Formula; Symmetry; Case; Functional; Remark; Result
WMoS4; Amm2; Mo vacancy; r2SCAN+rVV10 with HSE06 band edges; further charges may be stable; "transition level ε(0/-1) measured from the VBM 0.45 eV; transition level ε(0/-1) measured down from the CBM 1.08 eV; transition level ε(-1/-2) measured from the VBM 0.87 eV; transition level ε(-1/-2) measured down from the CBM 0.66 eV; transition level ε(-2/-3) measured from the VBM 1.39 eV; transition level ε(-2/-3) measured down from the CBM 0.14 eV"
cubic Ca6SnO8; Fm-3m; Al_Sn defect; HSE06; -; "transition level ε(+1/0) measured from the VBM 1.05 eV; transition level ε(+1/0) measured down from the CBM 3.86 eV; transition level ε(0/-1) measured from the VBM 1.11 eV; transition level ε(0/-1) measured down from the CBM 3.80 eV"